Q: What does r2SCAN+U+rVV10 give for Rb3Cu2Cl7 (rubidium copper chloride) in No. 68?
A: The magnetization M is 0.00 Bohr magnetons per atom.

Q: What does r²SCAN give for MgPdRh2O6 in Cmmm?
A: The magnetization M is 0.16 Bohr magnetons per atom.

Q: What does r²SCAN give for intermetallic Y3RhPt8 in No. 160?
A: The magnetization M is 0.00 Bohr magnetons per atom.

Task: estimate the r2SCAN+U+rVV10 result for NiTeF2 in R-3m.
Answer: magnetization M 0.50 Bohr magnetons per atom

Task: estimate the r²SCAN result for Ta4Fe7Ge6 (tantalum iron germanide) in No. 229.
Answer: magnetization M 0.00 Bohr magnetons per atom

Q: What does r²SCAN give for Zr2FeRh in P4/mmm?
A: The magnetization M is 0.21 Bohr magnetons per atom.

Task: estimate the r2SCAN+U result for MnB2O4 in No. 15.
Answer: magnetization M 0.00 Bohr magnetons per atom

Q: What does r²SCAN give for KSiF6 in R-3m?
A: The magnetization M is 0.12 Bohr magnetons per atom.

Q: What does r²SCAN give for intermetallic CrRh4ZnGa2 in No. 123?
A: The magnetization M is 0.00 Bohr magnetons per atom.

Q: What does r²SCAN give for Mg2CoRuGe2 (magnesium cobalt ruthenium germanide) in No. 72?
A: The magnetization M is 0.00 Bohr magnetons per atom.

Q: What does r²SCAN give for La3GaSi2 (lanthanum gallium silicide) in No. 62?
A: The magnetization M is 0.00 Bohr magnetons per atom.

Task: estimate the r²SCAN result for intermetallic Ti5ZnAl2 in No. 139.
Answer: magnetization M 0.10 Bohr magnetons per atom